HSE06 run on polar orthorhombic (Pca21) Hf0.5Zr0.5O2 with Gd on 6.25% of the cation sites, Sc on 6.25% of the cation sites and compensating vacancies on 3.12% of the O sites, stress-free, one quasi-random Hf14Zr14Gd2Sc2O62 cell (remark: the polar phase is strongly distorted) finished: mean static permittivity (at fixed strain) = 25.7, static permittivity along the long axis a (at fixed strain) = 20.6, static permittivity along b (at fixed strain) = 26.0, static permittivity along the polar axis c (at fixed strain) = 30.6
r2SCAN+rVV10 with PBEsol's Born charges and ε∞ run on TiO2 in the rutile structure with Al on 2 of the Ti sites and 1 O site left vacant in 16 formula units, film orientation: (100), biaxial strain: +1%, configuration: lowest-energy found, space group: P1, axes: ideal rutile, single domain, T: 0 K, strain fixed (remark: this method missed its lab check; the rutile cell can't hold a distortion that may lower it; the cell is polar, so this may be a frozen ferroelectric's response; undoped rutile TiO2 comes out much too soft) finished: mean static permittivity = 186, static permittivity normal to the film = 97.1, static permittivity along a = 97.7, static permittivity along b = 110, static permittivity along c = 349
LDA run on anatase TiO2/ZrO2 (001) superlattice, 1 and 1 cation planes in turn, stress-free, space group C2, the ideal anatase cell's axes a ≤ b, single domain at 0 K and fixed strain (remark: the same calculation in r2SCAN+rVV10 missed its lab check; the cell is polar, so this may be a frozen ferroelectric's response) finished: mean static permittivity = 42.4, static permittivity normal to the layers = 23.8, static permittivity along a = 51.5, static permittivity along b = 51.5, static permittivity along c = 24.1
PBEsol run on Ge-doped monoclinic Hf0.5Zr0.5O2 (P21/c) with 6.25% of cation sites doped and uncompensated O vacancies on 3.12% of O sites, zero pressure, one Hf15Zr15Ge2O62 SQS (remark: not checked against measurements) finished: mean static permittivity (at fixed strain) = 20.2, mean optical permittivity = 5.26, lowest principal static permittivity (at fixed strain) = 17.5, middle principal static permittivity (at fixed strain) = 20.8, highest principal static permittivity (at fixed strain) = 22.3
LDA run on polar orthorhombic (Pca21) Hf0.5Zr0.5O2 with Sn on 6.25% of the cation sites, (111) film at 0% biaxial strain, one quasi-random Hf15Zr15Sn2O64 cell (remark: not checked against measurements) finished: mean static permittivity (at fixed strain) = 22.5, static permittivity normal to the film (at fixed strain) = 22.3, mean optical permittivity = 5.32, static permittivity along the long axis a (at fixed strain) = 19.8, static permittivity along b (at fixed strain) = 24.4, static permittivity along the polar axis c (at fixed strain) = 23.3
HSE06 run on P42/nmc tetragonal HfO2, Tb on 12.5% of cation sites, compensating O vacancies on 3.12% of O sites, zero pressure, one Hf28Tb4O62 SQS (remark: the same calculation in r2SCAN+rVV10 missed its lab check; the tetragonal cell is distorted, and is tetragonal only on average; the cell is held, and may deform if free) finished: mean static permittivity (at fixed strain) = 37.6, lowest principal static permittivity (at fixed strain) = 28.2, middle principal static permittivity (at fixed strain) = 31.4, highest principal static permittivity (at fixed strain) = 53.3
HSE06 run on P42/nmc tetragonal Hf0.5Zr0.5O2, Ga on 18.8% of cation sites, compensating O vacancies on 4.69% of O sites, zero pressure, one Hf13Zr13Ga6O61 SQS (remark: the same calculation in r2SCAN+rVV10 missed its lab check; the tetragonal cell is distorted, and is tetragonal only on average) finished: mean static permittivity (at fixed strain) = 24.5, lowest principal static permittivity (at fixed strain) = 18.5, middle principal static permittivity (at fixed strain) = 25.4, highest principal static permittivity (at fixed strain) = 29.8
HSE06 run on Y-W co-doped m-ZrO2 (P21/c), 12.5 cat% Y and 6.25 cat% W, zero pressure, one Zr26Y4W2O64 SQS finished: mean static permittivity (at fixed strain) = 20.6, lowest principal static permittivity (at fixed strain) = 16.6, middle principal static permittivity (at fixed strain) = 21.5, highest principal static permittivity (at fixed strain) = 23.7
r2SCAN+rVV10 run on Sc-W co-doped m-Hf0.5Zr0.5O2 (P21/c), 6.25 cat% Sc and 3.12 cat% W, zero pressure, one Zr15Hf14Sc2WO64 SQS finished: mean static permittivity (at fixed strain) = 19.0, lowest principal static permittivity (at fixed strain) = 15.4, middle principal static permittivity (at fixed strain) = 19.9, highest principal static permittivity (at fixed strain) = 21.8
PBEsol run on P42/nmc tetragonal Hf0.5Zr0.5O2, La on 12.5% of cation sites, compensating O vacancies on 3.12% of O sites, 0% biaxial strain relative to the polar phase's (111) plane, lowest-energy orientation for this phase, one Hf14Zr14La4O62 SQS cell (remark: the same calculation in r2SCAN+rVV10 missed its lab check; the tetragonal cell is distorted, and is tetragonal only on average) finished: mean static permittivity (at fixed strain) = 34.4, static permittivity normal to the film (at fixed strain, with its fourfold axis at about 55° to the film's normal) = 29.5, lowest principal static permittivity (at fixed strain) = 28.2, middle principal static permittivity (at fixed strain) = 33.1, highest principal static permittivity (at fixed strain) = 41.8
r²SCAN run on P42/nmc tetragonal HfO2, Al on 12.5% of cation sites, compensating O vacancies on 3.12% of O sites, 0% biaxial strain relative to the polar phase's (111) plane, lowest-energy orientation for this phase, one Hf28Al4O62 SQS cell (remark: the same calculation in r2SCAN+rVV10 missed its lab check; the tetragonal cell is distorted, and is tetragonal only on average) finished: mean static permittivity (at fixed strain) = 23.9, static permittivity normal to the film (at fixed strain, with its fourfold axis at about 55° to the film's normal) = 24.0, lowest principal static permittivity (at fixed strain) = 18.5, middle principal static permittivity (at fixed strain) = 24.6, highest principal static permittivity (at fixed strain) = 28.6
r²SCAN run on Hf0.5Zr0.5O2, polar orthorhombic Pca21 structure, O sublattice 3.12% vacant with no charge compensation, zero pressure, one Hf16Zr16O62 SQS (remark: not checked against measurements) finished: mean static permittivity (at fixed strain) = 23.5, mean optical permittivity = 5.27, static permittivity along the long axis a (at fixed strain) = 20.8, static permittivity along b (at fixed strain) = 25.5, static permittivity along the polar axis c (at fixed strain) = 24.3